Task: estimate the r2SCAN+rVV10 result for cadmium monosulfide (CdS) (space group R3m).
Answer: basal-plane hole effective mass 1.1 m₀ and c-axis hole mass mh,c 1.4 m₀
When CdS (wurtzite, P63mc) is measured, the hole mass is 0.7 m_e (in the basal plane, A valence band) and the hole mass is 0.81 m_e (along c, B valence band).

Task: estimate the r2SCAN result for LiBiZnF6 (space group P-31c).
Answer: basal-plane hole effective mass 1.6 m₀ and c-axis hole mass mh,c 1.0 m₀

Q: What does r2SCAN give for Ba2PbAs2O6 (space group R-3m)?
A: The basal-plane hole effective mass is 7.8 m₀ and the c-axis hole mass mh,c is 0.91 m₀.

Q: What does r2SCAN+rVV10 give for (HCl)2(Br2) (space group P-1)?
A: The hole effective mass at 3° from the b axis is 2.5 m₀, the hole effective mass mh* at 4° from [100] is 7.0 m₀ and the effective hole mass along a direction tilted 2° from the normal to the a–b plane is 39 m₀.

Q: What does r2SCAN give for CaLu2O4 (space group Cmcm)?
A: The c-axis hole mass mh,c is 0.74 m₀, the m*h,b is 4.8 m₀ and the hole effective mass along [100] is 8.1 m₀.

Q: What does r2SCAN give for CsNi2S3 (space group P-3m1)?
A: The basal-plane hole effective mass is 12 m₀.

Q: What does r2SCAN give for Li4PoO5 (space group P-1)?
A: The hole mass mh at 13 degrees from [110] is 2.1 m₀, the hole mass mh at 5 degrees from [101] is 3.9 m₀ and the hole mass mh at 31 degrees from [1−10] is 11 m₀.

Task: estimate the r2SCAN result for RbGaH2 (space group Pnma).
Answer: m*h,b 0.098 m₀, c-axis hole mass mh,c 4.8 m₀ and hole effective mass along [100] 6.1 m₀

Task: estimate the r2SCAN result for Rb3(B12H12)I (space group R-3m).
Answer: basal-plane hole effective mass 2.6 m₀ and c-axis hole mass mh,c 2.8 m₀

Q: What does r2SCAN+rVV10 give for Cu2BrCl3 (space group C2/m)?
A: The m*h,b is 0.34 m₀.

Task: estimate the r2SCAN+rVV10 result for C11H10Br2O3 (space group P2_1).
Answer: m*h,b 2.3 m₀, mh* (⊥ ab plane) 4.1 m₀ and hole effective mass along [100] 12 m₀

Q: What does r2SCAN+rVV10 give for C6H10N4O8S2Zn (space group P-1)?
A: The hole mass mh at 23 degrees from [1−1−1] is 13 m₀, the hole effective mass mh* at 11° from [100] is 17 m₀ and the effective hole mass along a direction tilted 12° from the normal to the a–b plane is 36 m₀.